Simulation summary

We ran DFT (r2SCAN) on a neutral Fe antisite on the Ni site (site 4 of 5) in Fe3PtNi12 (Pmmm, orthorhombic) (32-atom cell) and found that its average DOS within approximately ±0.4 eV of the Fermi level is 0.746 states/eV per atom, its spin polarization near EF is -61.06 %, its net spin magnetisation per cell is 38.66 Bohr magnetons and its largest atomic spin magnetic moment is 3.188 Bohr magnetons.

We ran DFT (r2SCAN) on the (010) surface of Ag3BrI2 (Imm2, orthorhombic) (20.2 Å film) and found that its ionization energy is 6.1 eV.

When a sheet of NbAsSe5 is calculated with TM (remark: doubtful: the k-mesh, or the interpolation on it, may be too coarse), the E_vac − EF is 4.7 eV.

We ran DFT (r2SCAN) on a neutral vacant Mo site (14-fold site) in ZrTa5Mo6 (C2/m, monoclinic) (24-atom cell) and found that its average DOS within approximately ±0.4 eV of the Fermi level is 0.938 states/eV per atom.

We ran DFT (LDA) on a neutral vacant Al site (site 2 of 2) in TiTaRu4Al2 (P4/mmm, tetragonal) (32-atom cell, from the pure elements) (remark: doubtful: it includes the strain energy of another functional's geometry) and found that its ΔEf is 5.5 eV.

We ran DFT (r2SCAN) on vanadium incorporated on the Ti sublattice (next to 2 Al, 12 Co and 2 Ti) in Ti2TaCo8Al (Pmm2, orthorhombic) (1 in 4) (remark: doubtful) and found that its lattice parameter along the a axis is 4.670 Å, its lattice parameter b is 4.682 Å, its unit-cell edge length c is 6.775 Å, its mean distance between the dopant and its 16 nearest neighbours is 2.777 Å and its ΔV_atom/V_atom is -0.119 %.

We ran DFT-PBEsol on Zr incorporated on the Sc sublattice in Sc2PBi (R-3m, rhombohedral) (1 in 14) and found that its energy of substitution is 0.4 eV.

We ran r²SCAN+rVV10 on a neutral B interstitial defect in MnIr3 (I4/mmm, tetragonal) (32-atom cell) and found that its average DOS within approximately ±0.4 eV of the Fermi level is 0.799 states/eV per atom, its spin polarization near EF is -1.62 %, its net spin magnetisation per cell is 1.249 Bohr magnetons and its largest atomic spin magnetic moment is 3.500 Bohr magnetons.

When Cd5S2SeTe2 (Cm, monoclinic) is calculated with DFT-PBEsol, the arithmetic mean of the Voigt and Reuss shear moduli is 15.54 GPa, the modulus of elasticity (Hill average) is 42.24 GPa, the Poisson's ratio (Voigt–Reuss–Hill average) is 0.359, the polycrystalline P-wave velocity is 3.578 km/s and the vt (polycrystal) is 1.677 km/s.

When Cu substituting for Zn (8-fold site) in BaMg6Zn4 (P-6m2) (1 in 12) is calculated with DFT-PBEsol, the energy of substitution is 0.3 eV.

When MoWAu4 (Amm2) is calculated with DFT (r2SCAN), the theoretical density is 17.66 g cm⁻³, the mean distance to the closest neighbouring atom is 2.754 Å, the average bond length from Mo to its 12 closest atoms is 2.862 Å and the average bond length from W to its 12 closest atoms is 2.859 Å.

When Sn incorporated on the Ge sublattice in ScGe (C2/c, monoclinic) (1 in 14) is calculated with DFT-PBEsol, the average DOS within approximately ±0.4 eV of the Fermi level is 0.516 states/eV per atom.